Calculated properties

compound & symmetry & case & method & remark & result & experimental value \\
\hline
ZnInGaZrN$_{4}$ & Pm & - & HSE06 & - & calculated VBM–CBM gap 1.6 eV & - \\
RbKS5 & Cm & at 4.5 GPa & HSE06 & - & calculated minimum vertical band gap 2.252 eV & - \\
Al$_{5}$N$_{2}$PAs$_{2}$ & Cm & - & r²SCAN & - & mean atomic volume 16 Å³ per atom & - \\
AlB2 & P6/mmm & - & LDA & - & mean atomic volume 8 Å³ per atom & - \\
SrZn2Al2 & I4/mmm & on the lattice of LaZn2Al2 & PBEsol & - & ρ$_{ab}$ (phonon-limited, 300 K) 8.372 μΩ cm; c-axis ρ$_{e}$-ph at 300 K 9.843 μΩ cm; λ$_{ep}$ 0.289; electronic mean free path ℓ at 300 K 14.58 nm & - \\
YLaAl$_{4}$ & F$\bar{4}$3m & - & HSE06 & - & lowest optical phonon frequency at Γ (imaginary shown as negative) 139.3 cm⁻¹ & - \\
NbAu$_{3}$ & P4/nmm & - & LDA & - & mean atomic volume 17 Å³ per atom & - \\
ordered Ga$_{0.5}$Al$_{0.5}$As & Pmn2$_{1}$ & - & PET-OMat-S (machine-learned potential) & - & average κ$_{L}$ at 300 K 29.45 W/(m·K); average κ$_{L}$ at 300 K (isotopically pure) 29.82 W/(m·K) & Ga0.5Al0.5As (alloy, F-43m): thermal conductivity = 11 W/(m K) (alloy) \\
MnAu$_{2}$ & I4/mmm & - & vdW-DF-cx & - & E$_{f}$ -0.1 eV/atom & - \\
GaAuBi2 & R3m & at 6 GPa & HSE06 & - & DOS within ~0.2 eV of E$_{F}$ 0.298 states/eV per atom; average band velocity magnitude at E$_{F}$ 9.379 10⁵ m/s & - \\
SrPtF & R-3m & on the lattice of BaPtF & PBEsol & - & DOS within ~0.2 eV of E$_{F}$ 0.394 states/eV per atom & - \\
MgSn$_{2}$WO$_{6}$ & R3 & - & PBEsol & - & lowest optical phonon frequency at Γ (imaginary shown as negative) 48.13 cm⁻¹ & - \\
LuZnPO & R$\bar{3}$m & - & PBEsol & - & mean atomic volume 15 Å³ per atom & - \\
Sc$_{2}$InAlN$_{4}$ & R$\bar{3}$m & - & PBEsol & - & m$_{e}$* 0.53 m0 & - \\
Hf$_{2}$Nb$_{2}$NiPd & P4mm & - & WC & doubtful: it includes the strain energy of another functional's geometry & E$_{mix}$ (ref. HfNbPd and HfNbNi, both P4/nmm) 8.440 meV per atom & - \\
Sc$_{2}$In$_{3}$YN$_{6}$ & C2/m & - & B1WC & - & calculated minimum vertical band gap 3.306 eV & - \\